Calculated properties

crystal & system & theory & remark & result \\
\hline
clean Cu(111) surface & reaction Ru(tmm)(CO)3 → Ru(tmm)(CO)2* + CO* (Ru(tmm)(CO)3 = tricarbonyl(trimethylenemethane)ruthenium) at a full inhibitor layer of 1,3-diisopropylimidazol-2-ylidene (bound by IiPr → IiPr*; 1.3 per nm²), A = 1.48 nm², P = 10 Pa & transition-state theory on rev-vdW-DF2//r2SCAN+rVV10 & not checked against measurements; from a constrained structure, not a true saddle; the inhibitors move aside, over an unknown barrier; the product can fall back, so it assumes a further step that takes 1 s; the top may be a constrained point on the way into the layer; with estimated vibrations & log10 of the net rate per site in s⁻¹, ignoring competing reactions (150 °C) -12.8; log10 of the net rate per site in s⁻¹, ignoring competing reactions (250 °C) -12.9; log10 of the net rate per site in s⁻¹, ignoring competing reactions (350 °C) -12.9 \\
amorphous HfO$_2$ with 6.7 OH per 100 Å² of surface & reaction OctSH → C8H17S* + H* (by S-H scission; OctSH = 1-octanethiol), in-plane cell area 2.39 nm² & rev-vdW-DF2//r2SCAN+rVV10 & not checked against measurements; one patch of a glass that a learned potential made; the product is barely a minimum & reaction energy (from the separated reactants to the adsorbed products) -0.90 eV \\
clean W(110) surface & H2O adsorbed on a full inhibitor layer of butyl(dimethylamino)dimethylsilane (bound by SiMe2(nBu)(NMe2) → SiC8H20N* + ½ H2; 2.0 per nm²), in-plane cell area 1.48 nm² & r2SCAN+rVV10 & - & change in the cell's dipole moment on adsorption (positive if its positive end points outward) -0.10 e Å; change in work function on adsorption 0.13 eV; zero-point correction to the adsorption energy 0.07 eV; harmonic entropy of adsorption (250 °C, 1 bar) -129 J/(mol K) \\
amorphous Ta$_2$O$_5$ with 4.7 OH per 100 Å² of surface & reaction MoCl5 → MoCl4* + Cl* at a full inhibitor layer of (dimethylamino)trimethylsilane (bound by SiMe3(NMe2) + H* → SiC3H9* + C2H7N; 3.9 per nm²), less one molecule per cell,, A = 1.27 nm², P = 10 Pa & transition-state theory on r2SCAN+rVV10 & not checked against measurements; a higher saddle may lie on the way; a product has no bond to the surface, and might desorb; an unconfirmed saddle; one patch of a glass that a learned potential made; the slab has a lower form; with estimated vibrations & log10 of the reverse rate constant in s⁻¹ (400 °C) 3.5 \\
Ge(100)-(2×1), with one H on each dimer atom & reaction Ge-H* + Si2H6 → Ge-SiH2(SiH3)* + H2, 1.28 nm² cell & HSE06-D3(BJ)//r2SCAN+rVV10 & not checked against measurements; other bonds change too & reaction energy (from the separated reactants to the adsorbed products) -0.65 eV; reaction energy (from the separated reactants to the separated products) -0.59 eV; desorption energy of the gaseous product 0.07 eV \\
clean Co(0001) surface & reaction C6H9* + H2O → hexyne + OH* at a full inhibitor layer of 3-hexyne (bound by hexyne → C6H9* + ½ H2; 3.4 per nm²), A = 1.47 nm², P = 10 Pa & transition-state theory on optB88-vdW//r2SCAN+rVV10 & r2SCAN+rVV10 missed its lab check on layers' densities and losses; a higher saddle may lie on the way; the loss may only thin the layer & log10 of the net rate per site in s⁻¹, ignoring competing reactions (150 °C) -7.7; log10 of the net rate per site in s⁻¹, ignoring competing reactions (250 °C) -6.0; log10 of the net rate per site in s⁻¹, ignoring competing reactions (350 °C) -4.9; log10 of the net rate per site in s⁻¹, ignoring competing reactions (450 °C) -4.0 \\
wurtzite CoO(0001) with 5.7 bridging OH per nm² (a model of cobalt's native oxide) & reaction SiMe2(NMe2)2 → SiMe2(NMe2)* + NMe2* (SiMe2(NMe2)2 = bis(dimethylamino)dimethylsilane), 1.40 nm² cell, gas at 10 Pa & transition-state theory on rev-vdW-DF2//r2SCAN+rVV10 & this method missed its lab check on sticking probabilities; includes a rearrangement of the surface; this method nearly closes the oxide's gap & Arrhenius activation energy of the reaction from the adsorbed state (250 °C) 0.66 eV; log10 of the rate constant of the reaction from the adsorbed state in s⁻¹ (250 °C) 8.5; log10 of the forward rate per site in s⁻¹, ignoring the reverse reaction (250 °C) -3.4 \\
clean Ru(0001) surface & (cyclopentadienyl)tris(dimethylamido)hafnium adsorbed on a full inhibitor layer of (dimethylamino)trimethylsilane (bound by SiMe3(NMe2) → SiC5H14N* + ½ H2; 1.9 per nm²), in-plane cell area 1.57 nm² & r2SCAN+rVV10 & - & height of the precursor's Hf above the undisturbed layer's top heavy atom 2.5 Å \\
amorphous SiO2 with 4.1 OH per nm² & reaction O-H* + MoCl5 → O-MoCl4* + HCl at a full inhibitor layer of octylphosphonic acid (bound by OctPO3H2 + OH* → PC8H18O3* + H2O; 4.1 per nm²), less one molecule per cell,, 1.45 nm² cell & HSE06-D3(BJ)//r2SCAN+rVV10 & not checked against measurements; one patch of a glass that a learned potential made; the reference layer relaxed to a lower form; the slab has a lower form & reaction energy (from the separated reactants to the adsorbed products) -0.98 eV \\
amorphous InGaZnO$_4$ with 6.9 OH per 100 Å² of surface & reaction [C6H6N]* + Ru(tmm)(CO)3 → [C6H6N]Ru(tmm)(CO)2* + CO (Ru(tmm)(CO)3 = tricarbonyl(trimethylenemethane)ruthenium) at a full inhibitor layer of aniline (bound by aniline + OH* → C6H6N* + H2O; 4.3 per nm²), less one molecule per cell,, A = 1.16 nm², P = 10 Pa & transition-state theory on HSE06-D3(BJ)//r2SCAN+rVV10 & not checked against measurements; a higher saddle may lie on the way; a spectator ligand has slipped on or left its metal; one patch of a glass that a learned potential made; the slab has a lower form; with estimated vibrations & log10 of the rate constant of the reaction from the adsorbed state in s⁻¹ (250 °C) -19.2 \\
amorphous Al$_2$O$_3$ with 7.2 OH per 100 Å² of surface & reaction O-[C6H12BO2]* + MoCl5 → O-MoCl4* + [C6H12BO2]Cl at a full inhibitor layer of pinacolborane (bound by HBpin + H* → BC6H12O2* + H2; 2.7 per nm²), less one molecule per cell,, in-plane cell area 1.11 nm² & HSE06-D3(BJ)//r2SCAN+rVV10 & not checked against measurements; an unconfirmed saddle; one patch of a glass that a learned potential made; the slab has a lower form & transition-state energy (relative to the separated reactants) -0.47 eV; activation barrier (from the adsorbed state) 1.00 eV \\
bare Mo(110) & reaction C4H9S* + H2 → BuSH + H* at a full inhibitor layer of butanethiol (bound by BuSH → C4H9S* + ½ H2; 5.9 per nm²), 1.54 nm² cell & rev-vdW-DF2//r2SCAN+rVV10 & r2SCAN+rVV10 missed its lab check on layers' densities and losses & reaction energy (from the separated reactants to the separated products) 1.78 eV \\